Task: estimate the r2SCAN+rVV10 result for tetragonal germanium disulphide (GeS2) (P-4m2).
Answer: magnetic moment 0.00 μB/atom

Q: What does DFT (r2SCAN) give for Al2Ti2TaNbO12 (Cm)?
A: The bulk modulus is 212 GPa.

Task: estimate the vdW-DF-cx result for 3R-WSe2 (R3m).
Answer: density 9.35 g/cm³ and energy above competing phases -562 meV/atom
In the lab, WSe2 (hexagonal, P63/mmc) shows a density of 9 g/cm³.

Task: estimate the DFT (r2SCAN) result for Li4Ta2O7 (P-1).
Answer: magnetic moment 0.00 μB/atom

Q: What does r2SCAN+U give for monoclinic Pb4HfMo3O15 (P21)?
A: The magnetic moment is 0.00 μB/atom.

Task: estimate the a fit to the RPA's screening (on r2SCAN's bands) result for monoclinic BaSr3Sc2Ga2O10 (P21).
Answer: inverse range of the screening 1.37 Å⁻¹

Q: What does hybrid DFT (HSE06) give for cubic Sr6CBi2 (Fm-3m)?
A: The theoretical band gap is 0.16 eV.

Task: estimate the DFT (r2SCAN) result for trigonal Cs3Sc(PO4)2 (P-3m1).
Answer: formation energy -2.74 eV/atom

Task: estimate the DFT (r2SCAN) result for an orthorhombic Cu2Pt4SiB2S10(101) slab (P2221) (remark: may be polar).
Answer: surface energy 0.85 J/m2

Q: What does DFT (r2SCAN) give for the (110) surface of Be2GeS4 (I-4)?
A: The surface energy is 0.71 J/m2.

Q: What does r2SCAN+U give for orthorhombic NiPt3O4 (Cmmm)?
A: The shear modulus is 49 GPa and the Young's modulus is 136 GPa.

Task: estimate the DFT (r2SCAN) result for Dy6ErS8 (Fm-3m).
Answer: density 7.01 g/cm³, energy above competing phases -4 meV/atom and states at Fermi level 0.30 per eV per atom

Q: What does r2SCAN, from the Fermi surface give for tetragonal Pd2CuBe3 (P4/mmm)?
A: The mean plasma frequency is 7.28 eV.

Q: What does DFT (r2SCAN) give for γ-calcium orthosilicate?
A: The shear modulus is 53 GPa and the Young's modulus is 135 GPa.
As measured, Ca2SiO4 (phase not stated) has a Young's modulus of 140 GPa.

Q: What does DFT (r2SCAN) give for orthorhombic Fe3Se (Pmmn) (remark: the magnetic order is undecided)?
A: The magnetic moment is 2.02 μB/atom.

Q: What does DFT (r2SCAN) give for a tetragonal Be2TeSe(112) slab (P-4m2)?
A: The ionization potential is 5.75 eV.